{"compound": "Bi2OSF2 (110)", "space_group": "Pmc2_1, no. 26", "system": "film thickness 10.3 Å", "method": "vdW-DF3-opt2", "ionisation energy [eV]": 6.76}
{"compound": "EuFe4P12", "space_group": "Im-3", "system": "neutral P-on-Fe antisite, 34-atom cell", "method": "DFT (PBEsol)", "average DOS within approximately ±0.4 eV of the Fermi level [states/eV per atom]": 0.518, "near-E_F spin polarization [%]": 69.71, "total spin moment per cell [μ_B]": 13.07, "maximum site-projected spin moment [μ_B]": 6.577}
{"compound": "CeCuOTe", "space_group": "P4/nmm", "system": "(100) surface, 4.0 Å film", "method": "PBEsol+SOC", "average DOS within approximately ±0.2 eV of the Fermi level [states/eV per atom]": 2.087, "maximum site-projected spin moment [μ_B]": 0.859, "largest single-atom μ_orb (magnitude) [μ_B]": 1.033}
{"compound": "MgCu2SiSSe3", "space_group": "Cm, no. 8", "system": "Cl replacing S, substituted fraction x = 1/4", "method": "r2SCAN meta-GGA", "substitutional energy [eV]": 1.11}
{"compound": "A-site-ordered spinel CuInCr4S8", "system": "P replacing S (next to 3 Cr and 1 In), substituted fraction x = 1/16", "method": "PBEsol+DMFT", "long-time d-shell moment in the paramagnet (maximum over sites) [μ_B]": 3.134, "max. instantaneous d moment [μ_B]": 3.361}
{"compound": "PdFe5Pt", "space_group": "Cm, no. 8", "method": "DFT (PBEsol)", "average nearest-neighbor distance around Pt (CN = 12) [angstrom]": 2.680, "average nearest-neighbor distance around Fe (CN = 12) [angstrom]": 2.628}
{"compound": "In7GaAl2P8Sb2", "space_group": "Pm, no. 6", "method": "DFT (PBEsol)", "In4AlP4Sb–Ga4AlP4Sb mixing energy (R3m endmembers as reference) [meV per atom]": 8.140}
{"compound": "Zr2Ta2WC5", "space_group": "Cm, no. 8", "system": "neutral Zr vacancy (site 1 of 2), periodic cell with 30 atoms", "method": "r2SCAN+rVV10", "average DOS within approximately ±0.4 eV of the Fermi level [states/eV per atom]": 0.223}